DFT results

r2SCAN+U gives cubic Co3Cu3Te2O12 (I2_13) a first-neighbor distance r(Cu–O) of 1.93 angstrom, a first-neighbor distance r(Te–O) of 1.93 angstrom and a first-neighbor distance r(Co–O) of 2.05 angstrom.